DFT results

Compound & System & Functional & Remark & Result \\
\hline
α-silicon nitride & boron dopant on a silicon site, at the 6c position, 4 × N at ⟨d⟩ = 1.73 Å & DFT (r2SCAN) & - & nearest-neighbour B–N distance, charge state 0 1.59 Å; boron displacement from the lattice site in the 0 charge state 0.07 Å; nearest-neighbour B–N distance, charge state -1 1.60 Å; boron displacement from the lattice site in the -1 charge state 0.01 Å \\
wurtzite AlN doped with Sc (25% of all cation sites), with the dopants filling adjacent c-planes in sequence & supercell of Al$_{36}$Sc$_{12}$N$_{48}$, σ$_{ij}$ = 0 for all components & DFT-LDA & the same calculation in r2SCAN+rVV10 missed its lab check & ε$_∞$,⊥ 5.31; ε$_∞$ parallel to c 5.28 \\